DFT results

compound & symmetry & system & method & remark & result \\
\hline
Hf2WTi2C5 & R3m & B substituting for C (site 1 of 5), 6.67% B & DFT (PBEsol) & - & DOS near E$_F$ (about ±0.4 eV) 0.250 states/eV per atom \\
HfSnS$_4$ & C2/m, #12 & two-dimensional (2D) nanosheet, 1 layer & MACE-MPA-0 (machine-learned potential) & doubtful: it includes the strain energy of another functional's geometry & ΔE$_f$ -0.93 eV per atom \\